niobium subcarbide in Pnnm, no. 58 by DFT-r2SCAN => density of states within about 0.2 eV of the Fermi level 0.389 states/eV per atom